formula & space group & case & functional & remark & result \\
\hline
TaMoN & P4/nmm & (101)-oriented surface, film 8.6 angstroms in thickness & r2SCAN meta-GGA & - & workfunction 4.62 eV \\
In$_6$NPSb$_4$ & Pmm2 & neutral vacant indium site (Va$_\text{In}$) (next to 2 N), 24-atom cell, chemical potentials of the pure elements & HSE06 hybrid DFT & doubtful: it includes the strain energy of another functional's geometry & formation energy 2.45 eV \\
Ti$_3$NbC$_2$N$_2$ & R3m & (11$\bar{2}$0)-oriented surface, film 4.6 angstroms in thickness & r2SCAN meta-GGA & - & average nearest-neighbor distance 2.060 Å; extent of the slab's atomic coordinates along the surface normal 3.188 Å; min. internuclear distance 2.005 Å \\
AgCu$_3$Al$_3$ & R3m & (11$\bar{2}$0)-oriented surface, film 6.9 angstroms in thickness & mBEEF & - & average DOS within approximately ±0.2 eV of the Fermi level 0.342 states/eV per atom \\
ScRhAu$_2$ & I4/mmm & (100)-oriented surface, film 3.9 angstroms in thickness & HSE12 & - & workfunction 4.19 eV \\
Nb2W2Mo & Fmm2 & (010) surface, 6.8 Å film & BEEF-vdW & - & workfunction 4.88 eV \\
TaMo$_2$RuGe$_8$ & Pm & neutral vacant germanium site (Va$_\text{Ge}$) (site 6 of 8), 24-atom cell, chemical potentials of the pure elements & PET-MAD-S 1.6 (machine-learned potential) & - & formation energy 0.76 eV \\
NbWCo$_4$ & F$\bar{4}$3m & - & HSE06 hybrid DFT & - & theoretical band gap 0.00 eV \\
Rb2PtH6 & Fm-3m & (110) surface, 6.0 Å film & sX-LDA & - & theoretical band gap 4.55 eV \\
ZrSe2Br2 & C2/m & neutral Se interstitial, 30-atom cell & HSE06+D3(BJ) & - & theoretical widest band gap in the vicinity of the Fermi level 1.721 eV; theoretical gap between the highest occupied and lowest unoccupied levels 1.721 eV \\
Ti$_3$MoCo$_2$ & Cmmm & - & GGA-PBEsol & - & ΔH$_f$ -0.33 eV per atom \\
Ba$_2$LaTaO$_6$ & R$\bar{3}$ & cerium-for-barium substitution (Ce$_\text{Ba}$), dopant: Ce, 12.5% & GGA-PBEsol & - & lattice parameter a 6.120 Å; unit-cell parameter c 14.55 Å; average bond length at the dopant site (3 nearest neighbors) 2.465 Å; atomic volume change ΔΩ/Ω$_0$ -0.759 % \\